Calculated properties

tetragonal In2WO6(001) surface (space group No. 136) (4.8 Å film) was studied in r²SCAN, where its conduction band minimum below the vacuum level equals 3.8 eV.
A two-dimensional structure of monoclinic WMoO6 (space group No. 6) (2 layers) was studied in HSE06@PBE (remark: doubtful), where its conduction band minimum below the vacuum level equals 6.4 eV.
Within DFT-LDA, a sheet of Pt4SeS7 (space group P3m1) (2 layers) (remark: doubtful) is found to have a conduction band minimum below the vacuum level of 4.9 eV.
Within GGA-PBE, the (11-20) surface of Y2SSe2 (space group P-6m2) (8.8 Å film) is found to have a conduction band minimum below the vacuum level of 3.3 eV.
tetragonal In2GaAs3(100) surface (space group No. 119) (8.4 Å film) was studied in PBE+D3(BJ), where its conduction band minimum below the vacuum level equals 4.0 eV.
Within GGA-PBEsol, chalcopyrite cadmium silicon arsenide(110) surface (8.5 Å film) is found to have a conduction band minimum below the vacuum level of 4.3 eV. As measured, CdSiAs2 (chalcopyrite, I-42d) has an electron affinity of 3.85 eV.
trigonal GaAlN2(11-20) surface (space group No. 156) (6.3 Å film) was studied in HSE06@PBE, where its conduction band minimum below the vacuum level equals 3.3 eV.
A two-dimensional structure of rhombohedral GeSb2SeTe3 (space group No. 160) (2 layers) was studied in r²SCAN (remark: doubtful), where its conduction band minimum below the vacuum level equals 5.1 eV.
Within GGA-PBEsol, chalcopyrite copper indium sulfide(110) surface (space group No. 122) (3.9 Å film) is found to have a conduction band minimum below the vacuum level of 4.0 eV. In experiments on CuInS2 (chalcopyrite, I-42d), the electron affinity is 4.04 eV.
Within GGA-PBE, monoclinic CaMgH4(100) surface (space group No. 11) (17.3 Å film) is found to have a conduction band minimum below the vacuum level of 3.3 eV.
monoclinic In2GaAlAs4(010) surface (space group No. 8) (8.3 Å film) was studied in r²SCAN, where its conduction band minimum below the vacuum level equals 3.9 eV.
A two-dimensional structure of In8Te4Se3S was studied in GGA-PBEsol (remark: doubtful), where its conduction band minimum below the vacuum level equals 4.2 eV.
Within PW91, orthorhombic CdAs(010) surface (space group No. 61) (11.7 Å film) is found to have a conduction band minimum below the vacuum level of 4.2 eV.
Within GGA-PBEsol, a (010) slab of orthorhombic SnS (tin monosulfide) (space group No. 62) (8.0 Å film) is found to have a conduction band minimum below the vacuum level of 4.1 eV. Experimentally, SnS (Pnma) has an electron affinity of 3.65 eV (single crystal, 300 K, XPS and IPES).
A two-dimensional structure of orthorhombic SnGeSeTe (space group No. 26) (2 layers) was studied in DFT-LDA (remark: doubtful), where its conduction band minimum below the vacuum level equals 3.9 eV.
Within PBE0@PBE, the (110) surface of MgO (space group Fm-3m) (13.4 Å film) is found to have a conduction band minimum below the vacuum level of 1.9 eV. As measured, MgO (rocksalt, Fm-3m) has an electron affinity of 0.85 eV (300 K).